Calculated properties

Q: What does r2SCAN meta-GGA give for trigonal C2N2Nb3Zr [P-3m1, trigonal] (P-3m1 order with 12% unlike pairs)?
A: The density of states within about 0.4 eV of the Fermi energy is 0.364 states/eV per atom and the relative energy E_rel (reference: P3m1 ordering) is 21.64 meV/atom.

Task: estimate the DFT (PBEsol) result for monoclinic Sr2AlTaO6 (strontium aluminum tantalate) [C2/m, monoclinic].
Answer: cell length a 9.537 Å, b-axis lattice constant 5.506 Å, c-axis length 5.507 Å, theoretical density 6.740 g/cm3, average nearest-neighbor distance ⟨dNN⟩ 2.080 Å and β angle of the conventional unit cell 125.3 °